With DFT (LDA), we obtain for a freestanding sheet of monoclinic AlInTe3 (Cm, No. 8) (2-layer) a calculated band gap of 0.00 eV.